Computed values

## 4H-CSi, S_C–Ti_Si, 4H polytype, charge +1, spin 1/2, on the quasi-cubic site of C and the quasi-cubic site of Si, about Cs symmetry, nucleus: C with 4 Si at 1.87 to 1.89 Å, 4.05 Å from the atom with the most spin, mean of 2 alike
PBEsol on HSE06 geometries results
remark: not fully relaxed
isotropic HFCC for ¹³C: 21.3 MHz
axial component b of the carbon-13 hyperfine tensor (A∥ = a + 2b): 1.00 MHz
Voronoi spin population of the atom: 0.012 electrons

## cubic diamond (C), S_C–S_C, charge -1, spin 1/2, about Cs symmetry, nucleus: C with 4 C at 1.43 to 1.60 Å and 1 S at 2.08 Å, 2.08 Å from the atom with the most spin
r2SCAN on HSE06 geometries results
remark: in a test radical the isotropic part was over 25% off the all-electron value
isotropic HFCC for ¹³C: 45.2 MHz
axial component b of the carbon-13 hyperfine tensor (A∥ = a + 2b): 0.86 MHz